Q: What does SOGGA give for the Sn_{P} defect (site 2 of 6) in WMo3P6As2 (Cm) (1 in 18) (remark: doubtful: it includes the strain energy of another functional's geometry)?
A: The substitution energy is 2.3 eV.

Task: estimate the r2SCAN+D3(BJ) result for the Te_{In} (q = 0) defect (6-fold site) in In2Sb2SeTe5 (Cm) (30-atom cell).
Answer: mean outward shift of the defect site's first shell of neighbours 0.060 Å and largest shift of a host atom 0.146 Å

Q: What does HSE give for the (100) surface plane of Zr3Ga5 (Cmcm) (8.8 Å film)?
A: The work function is 3.9 eV.

Task: estimate the r²SCAN result for the (100) surface plane of SrPdMnGe2 (I-4m2) (6.4 Å film) (remark: doubtful: it includes the strain energy of another functional's geometry).
Answer: surface energy 1.2 J/m2

Task: estimate the r2SCAN+rVV10 result for the (110) surface plane of CrTiZrN3 (I4mm) (4.3 Å film).
Answer: density of states within about 0.2 eV of the Fermi level 0.419 states/eV per atom, spin polarisation near the Fermi level 1.42 % and largest spin moment on one atom 2.809 μB

Task: estimate the vdW-DF2 result for the (010) surface of HfTiGe4 (Amm2) (7.4 Å film) (remark: doubtful: it includes the strain energy of another functional's geometry).
Answer: surface energy 1.0 J/m2

Q: What does GGA-PBEsol give for the Se_{S} defect (site 2 of 4) in wurtzite-kesterite Ag2ZnSiS4 (1 in 16)?
A: The substitution energy is 0.4 eV.

Task: estimate the HISS result for the (110) surface plane of Ba3ZnN2O (P4/mmm) (14.4 Å film).
Answer: electron affinity 1.5 eV

Task: estimate the r²SCAN result for the (11-20) surface plane of CuIrS2 (R-3m) (10.7 Å film).
Answer: ionization potential 5.3 eV

Task: estimate the r²SCAN result for the Cu_{Mg} defect (site 1 of 3) in Mg3Sc2SiO8 (Cm) (1 in 6).
Answer: net spin moment of the cell 1 μB and largest spin moment on one atom 0.684 μB

Q: What does r2SCAN+rVV10 give for the (001) surface plane of BiInO3 (Pnma) (8.4 Å film)?
A: The ionization potential is 5.5 eV.

Task: estimate the GGA-PBEsol result for a (101) film of RbIF (about 8 Å thick (on the ordered crystal's own axes), with Cs for the outermost Rb).
Answer: ionization potential 4.0 eV

Task: estimate the DFT-LDA result for the Ru_{Al} defect in PdAl2 (Fm-3m) (1 in 32) (remark: doubtful: it includes the strain energy of another functional's geometry).
Answer: substitution energy 2.4 eV

Task: estimate the HISS result for the Na_{i} (q = 0) defect in O3-type NaTiS2 (28-atom cell).
Answer: density of states within about 0.4 eV of the Fermi level 0.132 states/eV per atom

Task: estimate the GGA-PBEsol result for Sr2Ag (C2/m).
Answer: elastic Debye temperature 155.0 K

Task: estimate the r²SCAN result for the Sb_{Mn} defect in Heusler Co2MnGa (Fm-3m) (1 in 8).
Answer: density of states within about 0.4 eV of the Fermi level 0.708 states/eV per atom, spin polarisation near the Fermi level 7.06 %, net spin moment of the cell 33.64 μB and largest spin moment on one atom 3.187 μB